Calculated properties

lithium bromide, two-dimensional (2D) nanosheet by vdW-DF -> ionization potential 7.3 eV
GeMoTe3, sheet by DFT-r2SCAN (remark: doubtful) -> ionization potential 5.2 eV
Pb5CdO6, two-dimensional (2D) nanosheet, ΔL/L0 = +1% along the in-plane direction orthogonal to a shortest lattice vector, other dimensions clamped by PW91 -> ionization potential 4.6 eV
SnGeSe2, sheet by DFT (LDA) -> ionization potential 4.8 eV
dibismuth tritelluride, two-dimensional (2D) nanosheet by DFT-r2SCAN -> ionization potential 5.6 eV
SnSe, sheet, +1% biaxial strain in its plane by PW91 -> ionization potential 4.6 eV
GeBi2Te4, sheet by WC (remark: doubtful) -> ionization potential 5.2 eV
ordered Hf0.5Zr0.5Se2, two-dimensional (2D) nanosheet by DFT-r2SCAN -> ionization potential 5.9 eV
zinc monoxide, two-dimensional (2D) nanosheet, +1.5% in-plane biaxial strain by DFT-r2SCAN -> ionization potential 4.5 eV
Sn3CdO4, two-dimensional (2D) nanosheet, in the unit cell of MgSn3O4 by PBEsol+U (remark: doubtful) -> ionization potential 5.4 eV
ordered Bi2S1.5Te1.5, two-dimensional (2D) nanosheet, +2.4% in-plane biaxial strain by DFT-PBEsol -> ionization potential 5.7 eV
indium(II) sulfide, two-dimensional (2D) nanosheet, uniaxial ΔL/L0 = +0.8% along the in-plane direction orthogonal to a shortest lattice vector by r2SCAN+D4 -> ionization potential 6.6 eV
SnBiSbSe4, sheet by HSE06@PBE (remark: doubtful) -> ionization potential 5.5 eV
PbBi2Te4, sheet by revTPSS -> ionization potential 5.5 eV
GeBi2SeTe3, two-dimensional (2D) nanosheet by DFT-r2SCAN (remark: doubtful) -> ionization potential 5.3 eV
ordered Zr0.5Ti0.5SSe, two-dimensional (2D) nanosheet, uniaxial ΔL/L0 = +2% along the in-plane direction orthogonal to a shortest lattice vector by DFT-PBE -> ionization potential 5.6 eV